Computed values

Within PBE, hexagonal Zn<sub>4</sub>CuFe (space group P6/mmm, hexagonal) is found to have a net magnetic moment of 0.39 μB per atom.
Within PBE, cubic Al<sub>2</sub>AgTi (space group Fm-3m, cubic) is found to have a net magnetic moment of 0.18 μB per atom.
Within PBEsol, rhombohedral Rh<sub>3</sub>CaSrO<sub>8</sub> (space group R3m, rhombohedral) is found to have a net magnetic moment of 0.04 μB per atom.
tetragonal Mn<sub>3</sub>S<sub>2</sub>Se (space group I-4m2, tetragonal) (spin-polarized, FM) was studied in PBE, where its net magnetic moment equals 2.48 μB per atom.
orthorhombic V<sub>2</sub>PtCu<sub>2</sub>O<sub>7</sub> (space group Imma, orthorhombic) was studied in PBE+U, where its net magnetic moment equals 0.00 μB per atom.
Re2FeCu (space group Pmm2) (-3.6% uniaxial strain along [001]) was studied in PBEsol, where its net magnetic moment equals 0.33 μB per atom.
Within r²SCAN, monoclinic MnCdSe<sub>2</sub> (space group Cm, monoclinic) (+2.25% axial strain in the [001] direction) is found to have a net magnetic moment of 0.00 μB per atom.
cubic NbFePb<sub>2</sub>O<sub>6</sub> (space group Fm-3m, cubic) (↑↓↑↓ spin stacking of (001) planes) was studied in PBEsol, where its net magnetic moment equals 0.00 μB per atom.
Within PBE, KMn4Sn2 (space group I4/mcm) is found to have a net magnetic moment of 0.00 μB per atom.
orthorhombic VWSe<sub>4</sub> (space group Cmmm, orthorhombic) was studied in PBE, where its net magnetic moment equals 0.11 μB per atom.
Within PBE+U, trigonal ZnEu<sub>2</sub>Ge<sub>3</sub> (space group P-3m1, trigonal) is found to have a net magnetic moment of 0.00 μB per atom.
hexagonal ReMoSe<sub>4</sub> (space group P-6m2, hexagonal) was studied in LDA, where its net magnetic moment equals 0.00 μB per atom.
Within PBE+U, orthorhombic V<sub>2</sub>ScKF<sub>10</sub> (space group Pmma, orthorhombic) is found to have a net magnetic moment of 0.00 μB per atom.
VSn3S7Se (space group P3m1) (+2% biaxial strain in the (0001) plane, other dimensions held) was studied in rev-vdW-DF2, where its net magnetic moment equals 0.08 μB per atom.
monoclinic VHfO<sub>4</sub> (space group P2<sub>1</sub>/c, monoclinic) was studied in PBE, where its net magnetic moment equals 0.17 μB per atom.
orthorhombic CrV<sub>9</sub>O<sub>15</sub>F<sub>5</sub> (space group Amm2, orthorhombic) was studied in PBE+U, where its net magnetic moment equals 0.53 μB per atom.